Calculated properties

With DFT-r2SCAN, we obtain for VN (vanadium nitride) (No. 194) (-1% (0001) biaxial strain) (remark: without LO-TO splitting) an ω_max(Γ) of 609 cm^-1.